Calculated properties

Task: estimate the DFT-HSE06 result for substitutional zirconium on the lanthanum site in La2GeI2 in R-3m.
Answer: (+/0) thermodynamic transition level above the valence band edge 0.68 eV and (+/0) thermodynamic transition level below the conduction band edge 0.02 eV

Task: estimate the DFT-r2SCAN result for the (110) face of Sc5SiTe4 in I4/m (outermost layer Te, subsurface Sc and Te).
Answer: mean tensile surface stress (τ11 + τ22)/2 1.2 N/m

Q: What does DFT-r2SCAN give for the (10-10) face of barium tetragermanate-type BaSi4O9 in P321 (outermost layer 2 O, subsurface O and, on the other side, outermost layer O, subsurface SiO)?
A: The mean surface energy γ is 1.50 J m-2, the energy of occupied surface states above the valence band maximum is 1.17 eV, the energy separation of unfilled surface states below the conduction-band bottom is 0.56 eV and the average of the principal surface stresses (mean of both faces, tension positive) is 0.5 N/m.

Task: estimate the r²SCAN with HSE06 band edges result for O vacancy in Ca4P6O19 in P-1 (site 2i at 0.18 0.97 0.44) (remark: further charges may be stable).
Answer: 300 K emission peak width (FWHM) for capture of a CBM electron by the +1 charge state 0.96 eV

Task: estimate the r²SCAN+U result for the (110) face of melilite-type Sr2MnSi2O7 (outermost layer Sr, subsurface 2 O, from the bulk band edges).
Answer: ionization potential (IP) 4.21 eV

Q: What does DFT-r2SCAN give for the (110) face of Gd3Sn7 in Cmmm (outermost layer Sn, subsurface Sn and Gd)?
A: The work function Φ is 3.96 eV.

Q: What does r²SCAN+rVV10 with HSE06 band edges give for K3BAs2 in C2/c (remark: only lower bounds)?
A: The p-type doping limit above the VBM is 0.08 eV and the n-type doping limit (E_CBM − EF) is -0.04 eV.

Task: estimate the DFT-r2SCAN result for the (131) face of Y6C3S2 in C2/m (outermost layer 3 Y, subsurface C3S2).
Answer: work function Φ 2.62 eV

Q: What does DFT-HSE06 give for the (100) face of barium magnesium tetrafluoride in Cmc21 (outermost layer BaMgF4, subsurface BaMgF4, from the bulk band edges)?
A: The ionization potential (IP) is 8.56 eV.

Q: What does r²SCAN+rVV10 with HSE06 band edges give for Cd vacancy in MgCdSe2 in R3m (in the growth that favours it most)?
A: The formation energy E_f of the defect with charge +3 for a Fermi level at the top of the valence band is 1.89 eV, the formation energy E_f of the defect with charge +2 for a Fermi level at the top of the valence band is 1.52 eV, the formation energy E_f of the defect with charge 0 for a Fermi level at the top of the valence band is 2.64 eV, the formation energy E_f of the defect with charge -1 for a Fermi level at the top of the valence band is 2.83 eV and the formation energy E_f of the defect with charge -2 for a Fermi level at the top of the valence band is 4.33 eV.

Q: What does DFT-r2SCAN give for the (110) face of MgGaN in P4/nmm (outermost layer MgGaN, subsurface MgGaN)?
A: The surface formation energy is 0.65 J m-2.

Task: estimate the DFT-HSE06 result for the (001) face of C6H6CdN8O4 in C2/c (outermost layer O (out of CO2N2), subsurface CON2 (out of CO2N2), H, CNH, NH, CdC2, NH, CNH, H and CO2N2, from the bulk band edges).
Answer: ionization potential (IP) 8.56 eV

Task: estimate the r²SCAN+rVV10 result for a substitutionally disordered alloy of GexCd1−xTe (x = 0.933) in R3m (remark: The semilocal gap was 0.08 eV narrower at other k-points than at the end members' valleys, so the gap is too wide by about that).
Answer: mean nearest-neighbour Ge–Te distance 3.02 Å and mean nearest-neighbour Cd–Te distance 3.05 Å

Task: estimate the r²SCAN+rVV10 result for a self-trapped hole (STH) in Ge8Te7Se in R3m (remark: no self-trapped carrier was found).
Answer: polaron binding energy 0.00 eV

Task: estimate the DFT-r2SCAN result for the (110) surface of Heusler Co2MnSi in Fm-3m (ending in Co2MnSi over Co2MnSi).
Answer: surface formation energy 2.41 J m-2

Task: estimate the r²SCAN+rVV10 with HSE06 band edges result for substitutional indium on the tin site in Al4SnSe7 in Pc (in the growth that favours it most).
Answer: formation energy E_f of the defect with charge +1 for a Fermi level at the top of the valence band -0.16 eV, formation energy E_f of the defect with charge 0 for a Fermi level at the top of the valence band 0.83 eV and formation energy E_f of the defect with charge -1 for a Fermi level at the top of the valence band 1.97 eV

Q: What does DFT-HSE06 give for a native oxygen interstitial in hafnium zirconate in Pc (an ordered alloy) (remark: shallow levels aren't counted)?
A: The lowest stable charge state is -2 e.

Q: What does DFT-r2SCAN give for the (103) face of PuRh2Si2 in I4/mmm (outermost layer Rh, subsurface Si)?
A: The surface relaxation Δz of the outer Rh atoms (relative to the slab center, outward positive) is -0.25 Å.

Task: estimate the DFT-HSE06 result for the (011) face of monazite-type lanthanum orthoarsenate in P21/c (outermost layer O, subsurface O and LaAs, from the bulk band edges).
Answer: electron affinity (EA) 2.11 eV

Q: What does DFT-r2SCAN give for the (10-10) face of Ce3AlTiS7 in P63 (outermost layer S, subsurface S and Ce)?
A: The surface relaxation Δz of the outer S atoms (relative to the slab center, outward positive) is -0.30 Å.

Task: estimate the r²SCAN+rVV10 with HSE06 band edges result for F on Se's site in Rb3GePSe7 in P-1 (site 2i at 0.46 0.08 0.28).
Answer: (+/0) thermodynamic transition level above the valence band edge 1.21 eV and (+/0) thermodynamic transition level below the conduction band edge 1.29 eV

Q: What does r²SCAN+rVV10 give for the (111) surface of Cu2HgSiTe2Se2 in Fmm2 (ending in half a plane of Hg over Se and, on the other side, ending in half a plane of Hg over Te)?
A: The mean surface energy γ is 0.47 J m-2 and the average of the principal surface stresses (mean of both faces, tension positive) is -0.1 N/m.

Q: What does r²SCAN+rVV10 with HSE06 band edges give for substitutional nitrogen on the sulfur site in Cd3SeS2 in Fdd2 (site 8a at 0 0 0.63, in the growth that favours it most)?
A: The formation energy E_f of the defect with charge +3 for a Fermi level at the top of the valence band is 3.19 eV, the formation energy E_f of the defect with charge +2 for a Fermi level at the top of the valence band is 3.16 eV, the formation energy E_f of the defect with charge 0 for a Fermi level at the top of the valence band is 3.33 eV and the formation energy E_f of the defect with charge -1 for a Fermi level at the top of the valence band is 3.90 eV.

Q: What does r²SCAN with HSE06 band edges give for substitutional manganese on the magnesium site in tilasite (CaMg(AsO4)F)?
A: The 300 K emission peak width (FWHM) for capture of a CBM electron by the +1 charge state is 0.80 eV.